Calculated properties

crystal & symmetry & case & method & remark & result \\
\hline
Pd₂Zn₃ & P3̄m1, no. 164 & (0001) biaxial strain, ε = +3% & LDA (VWN) & - & density of states N(E) averaged over approximately E_F ± 0.2 eV 0.362 states/eV per atom \\
HfTiV2N4 & Pmm2 & - & AM05 & - & density of states N(E) averaged over approximately E_F ± 0.2 eV 0.619 states/eV per atom \\
Au7Co & Fm-3m & - & SevenNet-l3i5 (machine-learned potential) & not the ground state & G_Hill 19.52 GPa; Young's modulus (Voigt–Reuss–Hill average) 56.16 GPa; elastic modulus C11 172.0 GPa; elastic modulus C12 142.2 GPa; elastic modulus C44 23.35 GPa; VRH Poisson's ratio 0.439 \\
AgPdNiGa & Pmmm & - & PBEsol & doubtful: it relaxed to a cell whose proportions differ from the given one's by over 8% & K_0 167 GPa \\
CaNiSi₂ & P6₃/mmc, no. 194 & - & PET-OMat-S (machine-learned potential) & - & G_Hill 41.51 GPa; Young's modulus (Voigt–Reuss–Hill average) 105.7 GPa; ΔE relative to Cmcm 24.83 meV/atom; VRH Poisson's ratio 0.274; longitudinal sound velocity v_l (polycrystalline) 6.031 km s⁻¹; polycrystalline transverse sound velocity 3.366 km s⁻¹ \\
Ga2B2As3Sb & P3m1 & - & r²SCAN & - & V/N 19 Å³/atom \\
Ta7Ni & I4/mmm & - & PET-OMat-S (machine-learned potential) & - & E_form 0.0 eV/atom \\
Sc₄PtPd₂Zn & R3̄m, no. 166 & - & r²SCAN & - & K_0 115 GPa \\